Simulation summary

1. zinc-blende ZnS (F-43m), vacancy of Zn, charge -2, atom: Zn with 4 S at 2.26 to 2.37 Å, 3.7 Å from the defect: r2SCAN ground-state Bader charge of Zn 0.93 e, Bader charge difference Δq of Zn (defective minus pristine crystal) -0.01 e